Simulation summary

[r2SCAN meta-GGA] BaPt4B (P6/mmm): Drude plasma frequency = 3.33 eV, √⟨v_F²⟩ = 4.43 ×10⁵ m/s, ρ_0λ product = 21.3 ×10⁻¹⁶ Ω m², smallest intraband plasma frequency = 2.51 eV, largest principal value of ω_p = 4.55 eV, product of resistivity and electron mean free path along the most favourable axis = 11.8 ×10⁻¹⁶ Ω m²